- tetragonal Ba$_{2}$InHO$_{3}$ (P4/nmm, #129), wavelength: 266, thickness: 1200, diameter: 40, bias: 3, gap: HSE06, bands: semilocal: HSE06, with r²SCAN's spin-orbit correction computed band gap in the photodiode 3.67 eV